DD-PBE0 run on an O vacancy holding two H in amorphous InGaZnO4 (cooled at 270 K/ps), mean over sites (remark: a learned potential made the glass; not checked against measurements; a larger cell would probably lower r2SCAN's barrier at some sites) finished: lowest single-hop energy barrier to association of two cation-bound H atoms into H2 at net charge 0 = 1.75 eV
r2SCAN-D4//ωB97X-D3(BJ) run on gas-phase dissociative electron attachment e⁻ + TaCl4(OEt) → TaCl3(OEt) + Cl⁻ (remark: not checked against measurements) finished: thermodynamic threshold energy at 0 K = 0.45 eV